DFT results

amorphous SiO2 with 4.1 OH per nm², reaction O-H* + Ru(EtCp)(dmpd) → O-Ru(EtCp)* + Hdmpd (Ru(EtCp)(dmpd) = (2,4-dimethylpentadienyl)(ethylcyclopentadienyl)ruthenium) at a full inhibitor layer of acetic acid (bound by AcOH + OH* → C2H3O2* + H2O; 3.4 per nm²), 1.45 nm² cell, gas at 10 Pa / transition-state theory on optB88-vdW//r²SCAN+rVV10 (remark: not checked against measurements; one patch of a glass that a learned potential made; the slab has a lower form; with estimated vibrations) / base-10 logarithm of the product desorption rate constant in s⁻¹ at 250 °C 13.0
beta-Si3N4 (0001) with 6.0 OH and 6.0 NH groups per nm², reaction O-H* + MoO2Cl2 → O-MoO2Cl* + HCl at a full inhibitor layer of (dimethylamino)trimethylsilane (bound by SiMe3(NMe2) + H* → SiC3H9* + C2H7N; 2.0 per nm²), less one molecule per cell,, 1.50 nm² cell, gas at 10 Pa / transition-state theory on r²SCAN+rVV10 (remark: not checked against measurements; the slab has a lower form; with estimated vibrations) / base-10 logarithm of the product desorption rate constant in s⁻¹ at 400 °C 12.7 / log10 of the reaction probability per surface collision at 400 °C -3.6
a-TiO2 (4.1 OH/nm²), reaction O-H* + HfCl4 → O-HfCl3* + HCl at a full inhibitor layer of aniline (bound by aniline + OH* → C6H6N* + H2O; 2.7 per nm²), less one molecule per cell,, 1.46 nm² cell, gas at 10 Pa / transition-state theory on r²SCAN+rVV10 (remark: not checked against measurements; one patch of a glass that a learned potential made; with estimated vibrations) / base-10 logarithm of the product desorption rate constant in s⁻¹ at 250 °C 12.7 / log10 of the reaction probability per surface collision at 250 °C 0.0
clean Cu(111), reaction C6H13S* + H2O → HexSH + OH* at a full inhibitor layer of hexanethiol (bound by HexSH → C6H13S* + ½ H2; 6.1 per nm²), 1.48 nm² cell, gas at 10 Pa / transition-state theory on optB88-vdW//r²SCAN+rVV10 (remark: r2SCAN+rVV10 missed its lab check on layers' densities and losses) / base-10 logarithm of the product desorption rate constant in s⁻¹ at 250 °C 12.6
Si(100)-(2×1):H with one H per dimer atom, reaction Si-H* + Si2H6 → Si-SiH3* + SiH4, 1.18 nm² cell, gas at 10 Pa / transition-state theory on HSE06-D3(BJ)//r²SCAN+rVV10 (remark: not checked against measurements) / base-10 logarithm of the product desorption rate constant in s⁻¹ at 250 °C 13.0
a-HfO2 (6.7 OH/nm²), reaction O-H* + Hf(OtBu)4 → O-Hf(OtBu)3* + tBuOH (Hf(OtBu)4 = tetrakis(tert-butoxo)hafnium) at a full inhibitor layer of aniline (bound by aniline + OH* → C6H6N* + H2O; 4.2 per nm²), less one molecule per cell,, 1.19 nm² cell, gas at 10 Pa / transition-state theory on optB88-vdW//r²SCAN+rVV10 (remark: not checked against measurements; a surface atom is drawn up, over an unknown barrier; one patch of a glass that a learned potential made; with estimated vibrations) / base-10 logarithm of the product desorption rate constant in s⁻¹ at 250 °C 13.0
bare (100) face of TiN, reaction C5H4N* + H2O → pyridine + OH* at a full inhibitor layer of pyridine (bound by pyridine → C5H4N* + ½ H2; 4.5 per nm²), 1.78 nm² cell, gas at 10 Pa / transition-state theory on r²SCAN+rVV10 (remark: this method missed its lab check on layers' densities and losses) / base-10 logarithm of the product desorption rate constant in s⁻¹ at 250 °C 6.7 / log10 of the reaction probability per surface collision at 250 °C 0.0
amorphous MoO3 with an OH density of 4.1 nm⁻², as a model of native Mo oxide, reaction C3H9OSi* + H* → C3H10OSi at a full inhibitor layer of (dimethylamino)trimethylsilane (bound by SiMe3(NMe2) + H* → SiC3H9* + C2H7N; 2.7 per nm²), 1.46 nm² cell / transition-state theory on optB88-vdW//r²SCAN+rVV10 (remark: r2SCAN+rVV10 missed its lab check on layers' densities and losses; one patch of a glass that a learned potential made; with estimated vibrations) / base-10 logarithm of the product desorption rate constant in s⁻¹ at 250 °C 12.5
hydroxylated monoclinic ZrO2(-111), with 4.5 bridging OH per nm², carrying the product of O-H* + MoO2Cl2 → O-MoO2Cl* + HCl, reaction MoO2Cl* + H2 → MoHO2* + HCl, 1.33 nm² cell, gas at 10 Pa / transition-state theory on r²SCAN+rVV10 (remark: not checked against measurements; the precursor's own reaction is doubtful) / base-10 logarithm of the product desorption rate constant in s⁻¹ at 250 °C 13.0 / log10 of the reaction probability per surface collision at 250 °C -17.6
H-terminated 4H-SiC(0001) (one H per surface Si atom), reaction Si-H* + SiMe3(NMe2) → Si-SiMe3* + HNMe2 (SiMe3(NMe2) = (dimethylamino)trimethylsilane), 0.98 nm² cell, gas at 10 Pa / transition-state theory on optB88-vdW//r²SCAN+rVV10 (remark: not checked against measurements; on the hexagonally stacked one of this polytype's two terraces) / base-10 logarithm of the product desorption rate constant in s⁻¹ at 250 °C 12.7
a-Al2O3 (7.2 OH/nm²), reaction [C4H10O3P]* + Ru(tmm)(CO)3 → [C4H10O3P]Ru(tmm)(CO)2* + CO (Ru(tmm)(CO)3 = tricarbonyl(trimethylenemethane)ruthenium) at a full inhibitor layer of butylphosphonic acid (bound by BuPO3H2 + OH* → PC4H10O3* + H2O; 5.4 per nm²), less one molecule per cell,, 1.11 nm² cell, gas at 10 Pa / transition-state theory on r²SCAN+rVV10 (remark: not checked against measurements; one patch of a glass that a learned potential made; the reference layer relaxed to a lower form; the slab has a lower form; with estimated vibrations) / base-10 logarithm of the product desorption rate constant in s⁻¹ at 250 °C 12.0 / log10 of the reaction probability per surface collision at 250 °C -16.8
bare C54-TiSi2(001), reaction [C4H9S]* + HfCl4 → Cl* + [C4H9S]HfCl3 at a full inhibitor layer of butanethiol (bound by BuSH → C4H9S* + H*; 5.1 per nm²), 1.57 nm² cell, gas at 10 Pa / transition-state theory on optB88-vdW//r²SCAN+rVV10 (remark: not checked against measurements; other bonds change too; the slab has a lower form; with estimated vibrations) / base-10 logarithm of the product desorption rate constant in s⁻¹ at 250 °C 12.7